First-principles data

MgBe2S3 (Cc), holes
functional: r²SCAN with spin–orbit coupling
thermopower at 300 K for a doping level of 1e+18 cm⁻³: 564 uV/K
thermopower at 300 K for a doping level of 1e+19 cm⁻³: 369 uV/K
thermopower at 300 K for a doping level of 1e+20 cm⁻³: 198 uV/K
thermopower at 300 K for a doping level of 1e+21 cm⁻³: 87 uV/K

F8MgY2 (C2/m), free carriers (electrons)
functional: r²SCAN with spin–orbit coupling
thermopower at 600 K for a doping level of 1e+18 cm⁻³: -665 uV/K
thermopower at 600 K for a doping level of 1e+19 cm⁻³: -469 uV/K
thermopower at 600 K for a doping level of 1e+20 cm⁻³: -286 uV/K
thermopower at 600 K for a doping level of 1e+21 cm⁻³: -155 uV/K